At the r²SCAN level, OsMnCa2O6 (space group P21/m) shows a formation energy of -2.32 eV per atom. At the r²SCAN level, Sr4SiI3Br (space group C2/m) shows a formation energy of -1.53 eV per atom. According to r²SCAN, FeBe3RbF9 (space group P-6) has a formation energy of -3.19 eV per atom. According to vdW-DF-cx, NbCuAg2Se4 (space group I-4) has a formation energy of -0.24 eV per atom. Measurements on Na3As (P63/mmc) find a formation enthalpy of -205.02 kJ/mol (single crystal, 298.15 K). According to r²SCAN, Na3As (sodium arsenide) (space group Fm-3m) has a formation energy of -0.51 eV per atom. According to r²SCAN, CuTcTi2 (space group Fm-3m) has a formation energy of -0.34 eV per atom. At the r²SCAN+rVV10 level, BeSr3O4 (space group P-43m) shows a formation energy of -2.56 eV per atom. At the r²SCAN+U level, Li3Ni3TiO8 (space group C2/m) shows a formation energy of -1.85 eV per atom.